formula, symmetry, system, method, remark, result
OsAl, Pm-3m, "P migration by the interstitial mechanism, at the highest saddle for diffusion in three dimensions, P next to 3 Al and 6 Os, host Al displaced off the lattice sites", r2SCAN, "rough, from a coarse k-mesh", Ω_rel 19.5 Å³
"hydroxylated anatase TiO2(001), with 4.7 terminal OH per nm²", -, "C atom (in CH3O3S; bonded to 3 H and S) of reacted MeSO3H (split into CH3O3S (on Ti) and H (on O)), coverage 0.78 per nm²", r2SCAN+rVV10, the real surface's full reconstruction is left out; other products may be lower, carbon–hydrogen bond length 1.09 Å; carbon–sulfur bond length 1.76 Å; z coordinate relative to the highest non-hydrogen atom of the slab without adsorbate 2.7 Å